Simulation summary

- monoclinic Na<sub>3</sub>Sc<sub>2</sub>PuSe<sub>6</sub> (C2/m, No. 12): DFT-r2SCAN Pu spin moment magnitude (with SOC) 4.62 μB, net spin moment μ<sub>S</sub> from a spin-orbit calculation 4.86 μB per formula unit
- tetragonal AgPbFeF<sub>6</sub> (P4<sub>2</sub>nm, No. 102): r2SCAN+U Fe spin moment magnitude (with SOC) 4.08 μB